PET-OMat-S (machine-learned potential) predicts that Ti2Ta2Pt4Al5Cu3 (space group Fmm2, No. 42) has an elastic Debye temperature of 293.4 K.
SG4 predicts that Mg2HgZnTe4 (space group P3m1, No. 156) (remark: doubtful: it includes the strain energy of another functional's geometry) has a formation energy of -0.46 eV per atom.